formula & space group & system & method & remark & result \\
\hline
C adatom on Ni(111) & - & - & r2SCAN+rVV10//rev-vdW-DF2 & the same calculation in rev-vdW-DF2 missed its lab check & formation energy referenced to gas-phase CH4 and H2 2.24 eV \\
amorphous multicomponent oxide with In, Ga and Zn cations in a mole ratio of 2:1:1 & - & In atom (with a share of the trapped electrons; neighbours O at 2.10, 2.17, 2.24 and 2.35 Å; nearest metal In at 2.91 Å; 3.29 Å from the defect) at interstitial H (charge -1; as a hydroxyl; nearest metals Zn at 2.4 Å, Ga at 2.9 Å, In at 2.9 Å, In at 2.9 Å and In at 3.0 Å) & LAK ΔSCF on r2SCAN geometries & not checked against measurements; a learned potential made the glass; it may ionize in a larger cell; metals trap two of the electrons, and in HSE06 such forms are almost never as stable as charge +1; without the cell's charged background, about 0.2 eV higher per unit of positive charge & In 3d binding energy relative to the average for indium in the defect-free film -0.64 eV \\
amorphous Si44N62H26 (a model of SiN:H at 20 at.% H concentration) & - & reaction Si-N + H2 → Si-H + H-N of one molecule with one Si-N bond, at one 1.88 Å bond picked for a low transition state, with the attacked Si bonded to 4 N, and the leaving N to 3 Si at angles of 119° and 129° to the bond & r2SCAN+rVV10 & this method missed its lab check on reaction energies; the glass is a bond-switching model; counted from a lower form of the glass & Gibbs free energy of reaction at 25 °C with each gas at 1 bar -0.02 eV; Gibbs free energy of reaction at 400 °C with each gas at 1 bar 0.49 eV; Gibbs free energy of reaction at 900 °C with each gas at 1 bar 1.18 eV \\
loss of one H atom from adsorbed Ru(C2H5) to the Ru(10-11) surface, leaving Ru(C2H4)* and H* & - & - & r2SCAN+rVV10//rev-vdW-DF2 & the same calculation in rev-vdW-DF2 missed its lab check; the barrier may be too low, as DFT didn't follow the whole path & forward activation barrier from the adsorbed reactant 0.25 eV \\
diamond-cubic Ge & Fd-3m & interstitial Na, charge +1, no free-carrier scattering, 1e20 defects/cm³ & HSE06 (partly with r2SCAN force constants) + T-matrix and Boltzmann transport & the same calculation in r2SCAN missed its lab check on dopants that give free carriers & lattice thermal conductivity at 300 K with a boundary scattering length of 20 nm 6.82 W/mK; lattice thermal conductivity at 300 K with a boundary scattering length of 100 nm 14.2 W/mK; lattice thermal conductivity at 300 K with a boundary scattering length of 1000 nm 27.6 W/mK \\
elementary step MoNCl2* → MoCl2* + N* over Mo/N-terminated β-Mo2N(001) & - & - & harmonic transition-state theory on rev-vdW-DF2 & this method missed its lab check on barriers; the saddle has no imaginary mode on a rigid slab; an earlier saddle may be higher & log10 kf(200 °C) in s⁻¹ 0.2; log10 kf(300 °C) in s⁻¹ 2.5; log10 kf(400 °C) in s⁻¹ 4.1; log10 of the reverse reaction rate per site in s⁻¹ at unit coverages and 300 °C 1.3 \\
2H-aluminium nitride & - & substitutional Ni on the Al site (Ni_Al), in its lowest form at each charge & HSE & not checked against measurements & (−/2−) charge transition level above the VBM 4.77 eV; rate of change with pressure of ET − EV for the (-1/-2) level 13 meV/GPa; rate of change with pressure of EC − ET for the (-1/-2) level 31 meV/GPa \\
perovskite-type SrTiO3 & - & (110) film at +0.5% biaxial strain, space group Cc & GGA-PBEsol & not checked against measurements & softest optical mode frequency at Γ (20 atoms per cell, LO-TO splitting not included) 31 1/cm; highest long-wavelength optical phonon frequency (20-atom cell, no longitudinal-transverse splitting) 816 1/cm \\
iPrOH adsorbed on fluorinated monoclinic HfO2(-111), with 18.3 F per nm² & - & coverage 0.76 per nm², intact & RPBE-D3//r2SCAN+rVV10 & not checked against measurements; the surface is metastable, as it has a lower form; a bond of the surface opens & energy of adsorption, negative when adsorption is favorable -1.05 eV \\
P21/c ZrO2 with 18.8% of the cations replaced by Sn & - & stress-free, one quasi-random Zr26Sn6O64 cell & r2SCAN+rVV10 & not checked against measurements & total energy difference with respect to the polar Pca2_1 polymorph -22.1 meV per formula unit \\
InGaZnO4 in the amorphous phase & - & 12 O atoms (those within 4 Å of the defect) at an O vacancy (charge 0; the missing O was bonded to 1 In, 1 Ga and 1 Zn; nearest metals In at 1.4 Å, Ga at 1.6 Å, Zn at 2.3 Å, Zn at 2.8 Å and Zn at 3.0 Å) & r²SCAN & not checked against measurements; a learned potential made the glass & initial-state ⟨EB(defect) − EB(no defect)⟩ for the O 1s level of the same atoms 0.11 eV \\
hydroxylated bixbyite In2O3(111) surface with 3.4 bridging OH groups per nm² & - & surface O atom (bonded to 3 In, and to Hf of the adsorbate; 0.3 Å below the adsorbate-free surface's top heavy atom) beside the adsorbed product of the step O-H* + Hf(NMe2)4 → O-Hf(NMe2)3* + HNMe2, coverage 0.56 per nm² & PBEsol ΔSCF on r2SCAN+rVV10 geometries & its lab check passed, but had no case like this; the product may have lower forms & O 1s XPS binding energy referred to the vacuum level of the surface before adsorption and calibrated to a single measured peak 534.31 eV; O 1s relative binding energy (substrate line set to zero) 0.25 eV \\
the gas-phase ion-pair formation e⁻ + GaH2Br → GaHBr⁺ + H⁻ + e⁻ & - & - & PBE0-D3(BJ)//ωB97X-D3(BJ) & not checked against measurements & thermodynamic threshold energy at 0 K 9.99 eV \\
SiGe (F-43m) with 6.25% of the Si atoms replaced by P (1.5×10²¹ cm⁻³) & - & ordered alloy, periodic array of neutral dopants, at the undoped r2SCAN lattice, no spin-orbit coupling & TASK on r2SCAN geometries & the same calculation in HSE06 missed its lab check & m*e,opt of the undoped host in the RBA at matched carrier density 0.383 m₀; unscreened plasmon energy of the undoped host at matched electron density in the rigid-band approximation (RBA) 2.30 eV \\
Al(N(CH3)2)* on Al/Ni-terminated NiAl(110) & - & - & rev-vdW-DF2 & - & net adsorbate charge (Bader partitioning of the electron density) 0.84 e; adsorption-induced work function change at a coverage of one adsorbate per 0.94 nm² -0.63 eV; wavenumber of the stiffest harmonic adsorbate mode 2986 1/cm \\
the reaction H2O* → OH* + H* on Ir(111) precovered with 13.6 F per nm² & - & 1.03 nm² cell & harmonic transition-state theory on rev-vdW-DF2 & this method missed its lab check on clean surfaces' barriers; any barrier to entering the layer is left out & log10 of the reactive sticking coefficient at 300 °C, neglecting site blocking by the layer -2.1 \\
an intermediate of the gas-phase oxidative addition RhCl(PF3)2 + SiH4 → RhH(SiH3)Cl(PF3)2 & - & singlet, with both the old and the new bonds & ωB97X-D3(BJ) & - & Si-H internuclear distance for the bond broken in going from reactants to products 1.80 Å; Mayer bond order of the Si–H bond broken in the reaction 0.37; d(Rh–Si) for the bond formed by the reaction 2.36 Å; Mayer bond order for the rhodium–silicon bond established in the course of the reaction 0.76; d(Rh–H) for the bond formed by the reaction 1.63 Å; Mayer bond order for the rhodium–hydrogen bond established in the course of the reaction 0.57 \\
bare TiN(100) slab & - & MoCl5 adsorbed on a full inhibitor layer of aniline (bound by aniline → C6H6N* + ½ H2; 4.5 per nm²), less one molecule per cell,, 1.78 nm² cell, gas at 10 Pa & transition-state theory on optB88-vdW//r2SCAN+rVV10 & not checked against measurements; the adsorbed precursor is ionized, so this holds only at about one per cell; with estimated vibrations & log10(equilibrium coverage) of the molecularly adsorbed species at 400 °C, as a fraction of sites and with reactions neglected -3.2 \\
amorphous Al2O3 with 7.2×10¹⁴ OH/cm² & - & MoO2Cl2 adsorbed on a full inhibitor layer of hexanethiol (bound by HexSH + OH* → C6H13S* + H2O; 4.5 per nm²), 1.11 nm² cell & r2SCAN+rVV10 & not checked against measurements; includes a rearrangement of the surface; one patch of a glass that a learned potential made; the slab has a lower form & energy change on adsorption of the intact molecule (negative if bound) -0.52 eV \\
bare Cu(111) surface & - & C atom (bonded to 3 H and Si; one of 3 alike) of intact adsorbed SiMe3Cl, coverage 1.14 per nm² & r2SCAN ΔSCF on r2SCAN+rVV10 geometries & not checked against measurements; the hole is probably overscreened in this small cell & work-function-corrected C 1s BE shift (adsorbate-free surface Φ added) relative to C bonded to 3 H and Si in gas-phase TMSCl -0.90 eV; final-state (screening) part of the C 1s shift (relative to C bonded to 3 H and Si in gaseous SiMe3Cl, after adding the adsorbate-free surface's work function) -1.80 eV \\
Al2O3/Al0.25Ga0.75N(0001) interface with a nearby oxygen vacancy & - & 0.8 Å into the amorphous Al2O3 from interface 1, the Ga face, (0001), of Al0.25Ga0.75N against Al2O3, total charge 0, reaction: the O vacancy + H2 → 2 H on its cations & RPBE & one path at one site in one model; an end point may not be fully relaxed; more than one step, with one saddle converged; not checked against measurements & energy of the transition state with respect to the neutral site plus free H2 2.03 eV \\
a-SiO2 surface, OH coverage 4.1 nm⁻² & - & reaction O-H* + O-Zr(NEtMe)3* → (O)2Zr(NEtMe)2* + HNEtMe (later ligand exchange; following O-H* + Zr(NEtMe)4 → O-Zr(NEtMe)3* + HNEtMe; the grafted Zr is bonded to one O of the surface), 1.45 nm² cell & RPBE//r2SCAN+rVV10 & r2SCAN+rVV10 missed its lab check on barriers; may be largely strain; one patch of a glass that a learned potential made & activation barrier 0.27 eV; energy barrier of the reverse surface reaction, from adsorbed products 0.62 eV; ΔE‡_overall, largest rise from any state to a subsequent one, desorption step included 0.27 eV \\
bare Mo(110) surface & - & C atom (in C4H10AlO; bonded to H, O and 2 C) of reacted AlMe2(OiPr) (split into C4H10AlO (on Mo) and CH3 (on Mo)), coverage 0.89 per nm² & r2SCAN ΔSCF on r2SCAN+rVV10 geometries & not checked against measurements; other products may be lower & core-level C 1s binding-energy shift (relative to C bonded to H, O and 2 C in gaseous AlMe2(OiPr), after adding the adsorbate-free surface's work function) -0.53 eV; initial-state part of the C 1s shift (relative to C bonded to H, O and 2 C in gaseous AlMe2(OiPr), after adding the adsorbate-free surface's work function) 1.75 eV; final-state (screening) part of the C 1s shift (relative to C bonded to H, O and 2 C in gaseous AlMe2(OiPr), after adding the adsorbate-free surface's work function) -2.28 eV \\
wurtzite-structure GaN with 33.3% of its cation sites occupied by Yb & - & stress-free, one quasi-random Ga32Yb16N48 cell & r²SCAN & not checked against measurements & static dielectric constant in the c-plane, strain-clamped 10.69; low-frequency dielectric constant for E ∥ c, clamped cell 13.46 \\